DFT results

r2SCAN+U predicts that rhombohedral barium plutonium ruthenium oxide (Ba₄PuRu₃O₁₂) (R3̄m) has a N(E_F) of 0.14 per eV per atom.